{"compound": "wurtzite AlN", "system": "substitutional molybdenum impurity at the aluminum site (MoAl), charge 0, spin 1/2, about Cs symmetry, nucleus: Mo with 5 N at 1.98 to 2.63 Å, part of the defect and with the most spin", "method": "HSE06 hybrid DFT", "remark": "transition-metal guests' couplings missed their lab check; the ground state is unsure; the orbital term is left out, and may be large", "⁹⁵Mo principal hyperfine coupling constant of smallest magnitude [MHz]": 46.0, "intermediate-magnitude principal value of the ⁹⁵Mo hyperfine tensor [MHz]": 52.2, "largest-magnitude principal value of the ⁹⁵Mo hyperfine tensor [MHz]": 129, "core-polarization contribution to the isotropic ⁹⁵Mo hyperfine constant [MHz]": 15.5}